Simulation summary

crystal; symmetry; method; result
Mg8PdAu2; C2/m; DFT-r2SCAN; "Pd 4d PDOS at EF (states/eV/Pd atom) 0.10; Au 5d PDOS at EF (states/eV/Au atom) 0.032"
Sc3SbN2; P63/mmc; DFT-r2SCAN; "hyperbolic spectral bandwidth Δ(ħω) 0.00 eV; average interband ε₂ between 800 and 2500 nm 30"